DFT results

compound	space group	functional	result
monoclinic Ba2CaFeV2F14	No. 15	r²SCAN+U	magnitude of CQ(V) 9.69 MHz; highest zero-field quadrupole resonance frequency of the V nuclei 2.01 MHz
BaAuIn2Si	I4mm	DFT-r2SCAN	magnitude of CQ(In) 166 MHz; highest zero-field quadrupole resonance frequency of the In nuclei 25.7 MHz; EFG tensor eigenvalue Vzz for Si -1.38 ×10²¹ V/m²; ηQ(Si) 0.00
tetragonal MnPt3Zn2 intermetallic	No. 123	DFT-r2SCAN	magnitude of CQ(Zn) 6.34 MHz; highest zero-field quadrupole resonance frequency of the Zn nuclei 1.90 MHz
orthorhombic AcPuPO2	No. 63	DFT-r2SCAN	magnitude of CQ(O) 0.594 MHz; highest zero-field quadrupole resonance frequency of the O nuclei 0.158 MHz
Rb2CaP2O6	R-3m	DFT-r2SCAN	magnitude of CQ(Ca) 1.08 MHz; highest zero-field quadrupole resonance frequency of the Ca nuclei 0.232 MHz; EFG tensor eigenvalue Vzz for P -0.81 ×10²¹ V/m²; ηQ(P) 0.00; EFG tensor eigenvalue Vzz for O 7.61 ×10²¹ V/m²; ηQ(O) 0.26
orthorhombic Ca2Pt2As (calcium platinum arsenide)	No. 71	DFT-r2SCAN	magnitude of CQ(As) 91.6 MHz; highest zero-field quadrupole resonance frequency of the As nuclei 45.9 MHz
orthorhombic BaCaCuGe2Si	No. 69	DFT-r2SCAN	magnitude of CQ(Ca) 0.371 MHz; highest zero-field quadrupole resonance frequency of the Ca nuclei 0.079 MHz; EFG tensor eigenvalue Vzz for Cu 4.67 ×10²¹ V/m²; ηQ(Cu) 0.10; magnitude of CQ(Cu) 24.8 MHz; highest zero-field quadrupole resonance frequency of the Cu nuclei 12.4 MHz
monoclinic C11H18BNO5	No. 4	r²SCAN+rVV10	magnitude of CQ(N) 1.26 MHz; highest zero-field quadrupole resonance frequency of the N nuclei 1.23 MHz
ScIrGa2	Cmcm	DFT-r2SCAN	magnitude of CQ(Ga) 20.6 MHz; highest zero-field quadrupole resonance frequency of the Ga nuclei 10.3 MHz
monoclinic DySCl	No. 14	DFT-r2SCAN	magnitude of CQ(Cl) 11.5 MHz; highest zero-field quadrupole resonance frequency of the Cl nuclei 6.27 MHz
HfMnB4	Pbam	DFT-r2SCAN	magnitude of CQ(Mn) 24.8 MHz; highest zero-field quadrupole resonance frequency of the Mn nuclei 7.26 MHz
BaCu2Si	Pmmn	DFT-r2SCAN	magnitude of CQ(Cu) 42.5 MHz; highest zero-field quadrupole resonance frequency of the Cu nuclei 21.3 MHz; EFG tensor eigenvalue Vzz for Si 0.47 ×10²¹ V/m²; ηQ(Si) 0.04
NiGeSe3	C2/m	r²SCAN+rVV10	magnitude of CQ(Ge) 0.952 MHz; highest zero-field quadrupole resonance frequency of the Ge nuclei 0.158 MHz
MoCoNi4	C2/m	DFT-r2SCAN	magnitude of CQ(Co) 22.9 MHz; highest zero-field quadrupole resonance frequency of the Co nuclei 4.59 MHz
rhombohedral La2MgIrO6 (lanthanum magnesium iridium oxide)	No. 148	DFT-r2SCAN	magnitude of CQ(Mg) 2.06 MHz; highest zero-field quadrupole resonance frequency of the Mg nuclei 0.611 MHz; EFG tensor eigenvalue Vzz for O 7.85 ×10²¹ V/m²; ηQ(O) 0.36; magnitude of CQ(O) 4.86 MHz; highest zero-field quadrupole resonance frequency of the O nuclei 1.42 MHz
VPd3Cu2	P4/mmm	DFT-r2SCAN	magnitude of CQ(Cu) 3.27 MHz; highest zero-field quadrupole resonance frequency of the Cu nuclei 1.80 MHz
monoclinic Ba2CuFe2F14 (barium copper iron fluoride)	No. 15	r²SCAN+U	magnitude of CQ(Cu) 41.6 MHz; highest zero-field quadrupole resonance frequency of the Cu nuclei 20.8 MHz; EFG tensor eigenvalue Vzz for Fe -2.51 ×10²¹ V/m²; ηQ(Fe) 0.37
orthorhombic Ti4BN2	No. 63	DFT-r2SCAN	magnitude of CQ(N) 0.451 MHz; highest zero-field quadrupole resonance frequency of the N nuclei 0.363 MHz
orthorhombic NaSc(SeO3)2	No. 62	DFT-r2SCAN	magnitude of CQ(Sc) 6.66 MHz; highest zero-field quadrupole resonance frequency of the Sc nuclei 1.43 MHz
Sc6VO12	R-3	DFT-r2SCAN	magnitude of CQ(V) 2.81 MHz; highest zero-field quadrupole resonance frequency of the V nuclei 0.602 MHz
orthorhombic CsLaCdS3 (cesium lanthanum cadmium sulfide)	No. 63	r²SCAN+rVV10	magnitude of CQ(La) 30.5 MHz; highest zero-field quadrupole resonance frequency of the La nuclei 6.10 MHz; EFG tensor eigenvalue Vzz for Cd -9.42 ×10²¹ V/m²; ηQ(Cd) 0.16
Ba2Zn4In3Ge	P-4m2	DFT-r2SCAN	magnitude of CQ(Ge) 45.5 MHz; highest zero-field quadrupole resonance frequency of the Ge nuclei 7.59 MHz
tetragonal Sc2Ru5GaB2 (scandium ruthenium gallium boride)	No. 127	DFT-r2SCAN	magnitude of CQ(Ga) 14.7 MHz; highest zero-field quadrupole resonance frequency of the Ga nuclei 7.36 MHz; EFG tensor eigenvalue Vzz for B 0.20 ×10²¹ V/m²; ηQ(B) 0.66; magnitude of CQ(B) 0.193 MHz; highest zero-field quadrupole resonance frequency of the B nuclei 0.103 MHz
tetragonal BaScCo4P4 (barium scandium cobalt phosphide)	No. 123	DFT-r2SCAN	magnitude of CQ(Sc) 6.55 MHz; highest zero-field quadrupole resonance frequency of the Sc nuclei 1.40 MHz; EFG tensor eigenvalue Vzz for Co -1.60 ×10²¹ V/m²; ηQ(Co) 0.77; magnitude of CQ(Co) 16.2 MHz; highest zero-field quadrupole resonance frequency of the Co nuclei 3.26 MHz